Computed values

| Crystal | Symmetry | Theory | Average electron effective mass [mₑ] |
|---|---|---|---|
| ZrS3 (zirconium trisulfide) | Cmcm | r2SCAN+rVV10 | 0.80 |